DFT results

Compound  Symmetry  System  Functional  Theoretical E<sub>g</sub>^dir [eV]  experiment
SrIn2SnO6  -  (11-20) film, about 11 Å thick (on the ordered crystal's own axes)  HSE06  3.273  -
ScAlN<sub>2</sub>  -  (001) thin film, about 8 Å thick ({100} on the underlying cubic axes)  HLE17  1.173  -
CsAcS<sub>2</sub>  No. 160  -  HSE06  3.849  -
hafnium oxide  No. 137  -  TASK  6.136  HfO2 (phase not stated): smallest direct gap = 5.9 eV